Calculated properties

| Crystal | Case | Theory | Remark | Work-function modification Δϕ due to the coating [eV] |
|---|---|---|---|---|
| pristine (100) facet of Cu | ordered monolayer of the alcohol C18H38O (R-OH → RO* + ½ H2, R = octadecyl), 5.26 molecules per nm², 2 per cell | rev-vdW-DF2 | this kind of calculation missed its lab check; such changes were mostly too negative | -1.34 |
| pristine (111) facet of Rh | ordered monolayer of the carboxylic acid C12H24O2 (R-COOH → RCOO* + ½ H2, R = undecyl), 4.02 molecules per nm², 1 per cell | optB88-vdW on rev-vdW-DF2 geometries | this kind of calculation missed its lab check; such changes were mostly too negative; noisy by about 0.05 eV | -1.43 |